* orthorhombic Nb5W3 (Cmmm): DFT (PBEsol) bulk modulus 230 GPa
* (10-11) rhombohedral Sn2Se3 surface (R-3c), 8.7 Å thin film: N12-SX calculated band gap 0.0 eV
* monoclinic Ga3NAsSb (Cm): HSE06 hybrid DFT calculated band gap 0.0 eV
* Ni3Cu2Ga (Cmmm), (100) surface, 3.7 Å film: HSE06 hybrid DFT density of states within about 0.2 eV of the Fermi level 0.354 states/eV per atom
* NaPbIrH6 (F-43m), (110) surface, 7.8 Å film: MACE-MPA-0 (machine-learned potential) surface energy 0.2 J/m2
* monoclinic NbMoWSe6 (Cm): TM (remark: doubtful: it includes the strain energy of another functional's geometry) energy of formation -0.7 eV/atom
* Y5Ag (P4/mmm), (101) surface, 13.6 Å film: HISS density of states within about 0.2 eV of the Fermi level 1.189 states/eV per atom
* tetragonal Ti2Ag (I4/mmm), lithium atom occupying a silver lattice site, 1 in every 9 substituted: r2SCAN+SOC (remark: doubtful: it includes the strain energy of another functional's geometry) substitution energy 0.5 eV
* (110) tetragonal Ca5Pd4Ag surface (P4/mmm), 7.4 Å thin film: DFT (PBEsol) density of states within about 0.2 eV of the Fermi level 0.368 states/eV per atom
* monoclinic NiBiF5 (C2/c), chlorine atom occupying a fluorine lattice site (site 1 of 3), 1 in every 20 substituted: r2SCAN meta-GGA (remark: not the ground state) net spin moment of the cell 8 μB, largest spin moment on one atom 1.757 μB
* Cr8Co (I4/mmm), neutral Cr vacancy (next to 2 Co and 6 Cr), 27-atom cell: r2SCAN meta-GGA (remark: doubtful) largest spin moment on one atom 1.681 μB
* (110) cubic RhCoZnAl surface (F-43m), 8.2 Å thin film: HSE12s density of states within about 0.2 eV of the Fermi level 0.317 states/eV per atom, largest spin moment on one atom 1.952 μB
* orthorhombic BeZnS2 (Pna2_1), neutral beryllium-site vacancy, 32 atoms/cell: DFT (PBEsol) (remark: doubtful: the moment doesn't fit the electron count, so bands are partly filled on this k-mesh) net spin moment of the cell 0.542 μB, largest spin moment on one atom 0.073 μB
* HfSiC2 (Pmc21), (010) surface, 6.2 Å film: DFT-LDA ionization energy 4.4 eV
* D03 Fe3Co (Fm-3m): HSE06 hybrid DFT net moment 2.5 μB/atom; vs expt.: Fe3Co (phase not stated): saturation moment per atom = 2.5 μB (approximate peak value of Fe-Co alloys near this composition)
* tetragonal PdGa4Al (I4/mcm), neutral antisite gallium on the palladium sublattice, 24 atoms/cell: DFT-LDA (remark: doubtful) density of states within about 0.4 eV of the Fermi level 0.296 states/eV per atom
* (110) cubic MgTiIrGa surface (F-43m), 6.6 Å thin film: DFT (PBEsol) work function 4.1 eV
* tetragonal VCu2 (I4/mmm): HSE06 hybrid DFT (remark: doubtful: it includes the strain energy of another functional's geometry) energy of formation 0.2 eV/atom
* rhombohedral NaAlPb2O6 (R3), neutral lead-site vacancy (site 1 of 2), 40-atom simulation cell, with respect to the elemental phases: r2SCAN meta-GGA defect formation energy 8.1 eV
* rhombohedral TiNb2Mo4Al (R-3m), neutral antisite aluminum on the niobium sublattice, 32-atom simulation cell, with respect to the elemental phases: HSE06 hybrid DFT (remark: doubtful: it includes the strain energy of another functional's geometry) defect formation energy 0.0 eV
* cubic HfZrMoIr (F-43m): DFT (PBEsol) lowest optical phonon at the zone centre (negative if imaginary) 142.1 cm⁻¹
* 1T'-TaTe2 (C2/m), tin atom occupying a tellurium lattice site (site 1 of 3), dopant: Sn, 5.56%: rVV10 density of states within about 0.4 eV of the Fermi level 0.518 states/eV per atom
* Ga5NP3As (R3m), (11-20) surface, 3.8 Å film: HSE06 hybrid DFT ionization energy 6.2 eV
* L12 Pd3Sn (Pm-3m), arsenic atom occupying a tin lattice site, 1 in every 8 substituted: DFT (PBEsol) (remark: doubtful) substitution energy 1.2 eV